Calculated properties

Q: What does optB88-vdW//r2SCAN+rVV10 give for the reaction [C4H9S]* + Hf(NMe2)4 → NMe2* + [C4H9S]Hf(NMe2)3* (Hf(NMe2)4 = tetrakis(dimethylamido)hafnium) at a full inhibitor layer of butanethiol (bound by BuSH → C4H9S* + ½ H2; 5.9 per nm²) on clean copper (100) surface (1.01 nm² supercell) (remark: not checked against measurements; a higher saddle may lie on the way; a surface atom is drawn up, over an unknown barrier; an inhibitor lifts off the surface, over an unknown barrier; from a constrained structure, not a true saddle; includes a rearrangement of the surface; the top may be a constrained point on the way into the layer)?
A: The transition-state energy (relative to the separated reactants) is 1.39 eV.

Task: estimate the optB88-vdW//r2SCAN+rVV10 result for MoCl5 adsorbed on a full inhibitor layer of phenol (bound by phenol → C6H5O* + ½ H2; 5.6 per nm²) on bare TiN(100) slab (1.78 nm² supercell) (remark: not checked against measurements; its electronic state is in doubt; the adsorbed precursor is ionized, so this holds only at about one per cell).
Answer: molecular adsorption energy (negative if bound) -1.28 eV

Q: What does optB88-vdW//r2SCAN+rVV10 give for the reaction Mo(MeCp)(CO)2(NO) → O* + C8H7MoNO2* (Mo(MeCp)(CO)2(NO) = dicarbonyl(methylcyclopentadienyl)(nitrosyl)molybdenum) at a full inhibitor layer of aniline (bound by aniline → C6H6N* + ½ H2; 2.7 per nm²), less one molecule per cell, on clean tungsten (110) surface (1.48 nm² supercell) (remark: not checked against measurements)?
A: The reaction energy (from the separated reactants to the adsorbed products) is -6.68 eV.

Q: What does optB88-vdW//r2SCAN+rVV10 give for the reaction O-H* + MoO2Cl2 → O-MoO2Cl* + HCl at a full inhibitor layer of aniline (bound by aniline + NH2* → C6H6N* + NH3; 3.8 per nm²) on aminated monoclinic HfO2(001), with 3.8 bridging NH2 and 3.8 bridging OH per nm² (1.06 nm² cell) (remark: not checked against measurements; from a constrained structure, not a true saddle; the slab has a lower form)?
A: The transition-state energy (relative to the separated reactants) is 1.13 eV, the activation barrier (from the adsorbed state) is 1.77 eV and the shift of the transition-state energy by the inhibitor (inhibited less uninhibited surface, each at its best site) is 1.83 eV.

Q: What does transition-state theory on r2SCAN+rVV10 give for the reaction Ru(tmm)(CO)3 → C7H5O3Ru* + H* (by C-H scission; Ru(tmm)(CO)3 = tricarbonyl(trimethylenemethane)ruthenium) at a full inhibitor layer of acetone (bound by acetone → C3H5O* + ½ H2; 4.4 per nm²), less one molecule per cell, on bare Ru(0001) (1.57 nm² cell, gas at 10 Pa) (remark: not checked against measurements; a lower path may exist; an unconfirmed saddle; no path to this product was searched; the inhibitors move aside, over an unknown barrier; with estimated vibrations)?
A: The log10 of the net rate per site in s⁻¹, ignoring competing reactions (150 °C) is -0.8, the log10 of the net rate per site in s⁻¹, ignoring competing reactions (250 °C) is -0.9 and the log10 of the net rate per site in s⁻¹, ignoring competing reactions (350 °C) is -0.9.

Task: estimate the ωB97M-V//r2SCAN+rVV10 result for methoxo(methyl)bis(methylcyclopentadienyl)hafnium adsorbed on dehydrated amorphous SiO2 with 1.4 free OH groups per nm² and strained, exposed Si atoms (1.45 nm² supercell) (remark: not checked against measurements; one patch of a glass that a learned potential made; the slab has a lower form).
Answer: molecular adsorption energy (negative if bound) -2.40 eV